Simulation summary

Task: estimate the LAK result for BrCs3I2 (No. 123).
Answer: hole mass (harmonic mean over directions) 1.099 m_e

Task: estimate the PBEsol result for NaCl-type strontium monoselenide (uniaxial strain ε = -1.2% along [001]).
Answer: hole mass (harmonic mean over directions) 0.399 m_e, energy relative to the unstrained cell 1.520 meV/atom and uniaxial stress, positive in tension -1.338 GPa

Task: estimate the PBE result for MgO2Zn (No. 115).
Answer: hole mass (harmonic mean over directions) 0.842 m_e

Q: What does LDA give for SSb2SeTe (No. 160) (+1.5% (0001) biaxial strain)?
A: The hole mass (harmonic mean over directions) is 0.190 m_e.

Q: What does rSCAN give for Ga4PAs3 (Cm)?
A: The hole mass (harmonic mean over directions) is 0.144 m_e.

Q: What does PBE give for AsCa2Cl (No. 156) (remark: doubtful)?
A: The hole mass (harmonic mean over directions) is 1.020 m_e.

Task: estimate the GLLB-SC result for WMo3S6Se2 (Cm) (+4.5% biaxial strain in the (100) plane).
Answer: hole mass (harmonic mean over directions) 0.684 m_e

Q: What does PBEsol give for Ba2O6SnTi (No. 123) (-2.4% (100) biaxial strain) (remark: doubtful)?
A: The hole mass (harmonic mean over directions) is 1.043 m_e.

Q: What does r²SCAN give for C5GeSi6 (No. 157) (uniaxial strain ε = +1.5% along [11-20])?
A: The hole mass (harmonic mean over directions) is 0.520 m_e, the energy relative to the unstrained cell is 3.210 meV/atom and the uniaxial stress, positive in tension is 5.885 GPa.

Task: estimate the PBEsol result for cubic AlLaO3 (No. 221) (uniaxially strained by +3% along [110], zero transverse strain).
Answer: hole mass (harmonic mean over directions) 0.921 m_e, energy relative to the unstrained cell 11.03 meV/atom and uniaxial stress, positive in tension 11.03 GPa

Q: What does PBE give for germanium oxide (GeO2) (No. 20) (remark: doubtful)?
A: The hole mass (harmonic mean over directions) is 3.752 m_e.

Q: What does PBE give for AlAuSe2 (No. 194)?
A: The hole mass (harmonic mean over directions) is 0.515 m_e, the shear modulus (Hill average) is 22.26 GPa, the Young's modulus (Hill average) is 59.48 GPa, the elastic constant C11 is 78.87 GPa and the elastic constant C12 is 28.59 GPa.

Q: What does WC give for PbCl2 (P42/mnm) (on the lattice of CaCl2)?
A: The hole mass (harmonic mean over directions) is 0.892 m_e.

Q: What does PBE give for InGa2Al3Sb6 (P31m) (-1.2% uniaxial strain along [0001]) (remark: doubtful: the gap is so narrow that the bands may be inverted)?
A: The hole mass (harmonic mean over directions) is 0.089 m_e.

Task: estimate the LAK result for HfO6Sn2Ti (No. 38) (uniaxial strain ε = -1.2% along [001]).
Answer: hole mass (harmonic mean over directions) 0.513 m_e

Task: estimate the r²SCAN result for CsLi3S2 (No. 164) (-2% (0001) biaxial strain) (remark: doubtful).
Answer: hole mass (harmonic mean over directions) 2.438 m_e

Q: What does PBEsol give for ClLaTe (No. 129) (uniaxial strain ε = -2.4% along [110])?
A: The hole mass (harmonic mean over directions) is 0.367 m_e, the energy relative to the unstrained cell is 5.559 meV/atom and the uniaxial stress, positive in tension is -2.733 GPa.

Q: What does PBEsol give for Ba2O6TiZr (No. 25) (-3% (001) biaxial strain, out-of-plane dimension fixed) (remark: doubtful)?
A: The hole mass (harmonic mean over directions) is 1.211 m_e and the energy relative to the unstrained cell is 35.42 meV/atom.

Q: What does TPSS give for cadmium metastannate (CdSnO3) (No. 12) (uniaxially strained by +2.4% along [010], zero transverse strain) (remark: doubtful)?
A: The hole mass (harmonic mean over directions) is 2.384 m_e.

Task: estimate the LDA result for Ge2O6Sn (No. 5) (+2% (010) biaxial strain) (remark: doubtful: it relaxed to a cell whose proportions differ from the given one's by over 8%).
Answer: hole mass (harmonic mean over directions) 3.572 m_e, energy relative to the unstrained cell 2.643 meV/atom and mean in-plane stress, positive in tension 1.578 GPa

Q: What does LDA give for GeN8Si5 (No. 82) (uniaxial strain ε = -0.75% along [110]) (remark: doubtful)?
A: The hole mass (harmonic mean over directions) is 1.259 m_e.

Task: estimate the PBEsol result for GeHf2N8Si2Zr (No. 5) (uniaxial strain ε = +1% along [010]) (remark: doubtful).
Answer: hole mass (harmonic mean over directions) 1.428 m_e

Task: estimate the RPBE result for lonsdaleite (carbon) (+1.6% (0001) biaxial strain, out-of-plane dimension fixed).
Answer: hole mass (harmonic mean over directions) 0.455 m_e, energy relative to the unstrained cell 10.97 meV/atom and mean in-plane stress, positive in tension 18.42 GPa
Measurements on unstrained C (diamond, Fd-3m) find a hole mass of 0.75 m_e (Hall effective mass).

Task: estimate the r²SCAN result for GeHf2O8Si (No. 119).
Answer: hole mass (harmonic mean over directions) 2.733 m_e